Calculated properties

Formula  Symmetry  Functional  Result  experiment
Ba3MoO6  R-3  r2SCAN  density 5.45 g/cm³; energy above competing phases 60 meV/atom; cohesive energy 5.63 eV/atom  -
LiVMoO6  Cm  r2SCAN  density 3.96 g/cm³; energy above competing phases 11 meV/atom; cohesive energy 5.53 eV/atom  -
Nb3CoB4  Immm  PBE  density 7.00 g/cm³; cohesive energy 6.87 eV/atom; states at Fermi level 0.27 per eV per atom  -
Li2BaZnSbAs  C2/m  PBE  density 4.78 g/cm³; energy above competing phases 1 meV/atom; cohesive energy 2.73 eV/atom  -
CsTl4Cl5  R-3m  r2SCAN  density 5.39 g/cm³; energy above competing phases 29 meV/atom; cohesive energy 2.91 eV/atom  -
antifluorite rubidium(I) oxide  -  r2SCAN  density 4.04 g/cm³; energy above competing phases -142 meV/atom; cohesive energy 2.50 eV/atom  density = 4 g/cm³, cohesive energy = 2.57 eV per atom
CsSmTe2  R-3m  PBE  density 5.39 g/cm³; energy above competing phases -61 meV/atom  -
CoTi2S4  Fd-3m  PBEsol  density 4.04 g/cm³; states at Fermi level 0.68 per eV per atom  -
ordered Cd2I2.5Cl0.5  P3m1  r2SCAN+rVV10  density 5.40 g/cm³; energy above competing phases 40 meV/atom; cohesive energy 2.10 eV/atom  -
SiB2P2  I-4  r2SCAN  density 2.84 g/cm³; energy above competing phases 106 meV/atom; cohesive energy 5.05 eV/atom  -
UNCl  P4/nmm  PBE  density 7.69 g/cm³; energy above competing phases -66 meV/atom; cohesive energy 5.93 eV/atom; states at Fermi level 1.06 per eV per atom  -
BaAs2  Pc  PBE  density 5.25 g/cm³; energy above competing phases 3 meV/atom; cohesive energy 3.42 eV/atom  -
Rb5Co2F12  P4/m  r2SCAN+U  density 3.90 g/cm³; energy above competing phases 4 meV/atom  -
K2WBr6  I4/m  r2SCAN+rVV10  density 4.51 g/cm³; energy above competing phases -38 meV/atom; cohesive energy 3.35 eV/atom  -
Mg3Pd5O12  Immm  r2SCAN  density 6.07 g/cm³; energy above competing phases 61 meV/atom; cohesive energy 4.20 eV/atom  -
ScRhGa5  P4/mmm  r2SCAN  density 7.01 g/cm³; energy above competing phases -13 meV/atom; cohesive energy 3.96 eV/atom; states at Fermi level 0.26 per eV per atom  -
Tl6ThI10  C2/m  r2SCAN  density 5.40 g/cm³; energy above competing phases 5 meV/atom; cohesive energy 2.77 eV/atom  -
TlSbO3  P63mc  r2SCAN+rVV10  density 6.85 g/cm³; energy above competing phases 250 meV/atom; cohesive energy 3.92 eV/atom  -
Gd3Mg2Au5  R-3m  r2SCAN+rVV10  density 11.75 g/cm³; energy above competing phases 12 meV/atom; cohesive energy 4.31 eV/atom; states at Fermi level 0.51 per eV per atom  -
MnScTiO4  Imma  r2SCAN+U  density 4.19 g/cm³; energy above competing phases 104 meV/atom  -
K2VCoAs2  P-4m2  r2SCAN  density 3.22 g/cm³; energy above competing phases 96 meV/atom; cohesive energy 3.28 eV/atom; states at Fermi level 0.43 per eV per atom  -
NbBe2  Fd-3m  PBE  density 5.29 g/cm³; energy above competing phases 21 meV/atom; cohesive energy 5.00 eV/atom; states at Fermi level 0.57 per eV per atom  density = 5.279 g/cm³ (X-ray density)
LiFeH3  Pm-3m  r2SCAN  density 3.33 g/cm³; energy above competing phases 136 meV/atom; cohesive energy 2.74 eV/atom  -
V3Al  Pm-3n  r2SCAN  density 5.26 g/cm³; cohesive energy 4.58 eV/atom; states at Fermi level 0.90 per eV per atom  -